{"formula": "overall reaction TiBr₄(g) + (4/3) Si₃H₈(g) = TiSi₂(s) + 2 SiBr₂(g) + (16/3) H₂(g)", "xc": "ωB97M(2) with measured sublimation enthalpies and rev-vdW-DF2's formation energy of the solid", "remark": "the same calculation in ωB97M-V missed its lab check", "reaction enthalpy at 298 K [eV]": 1.78}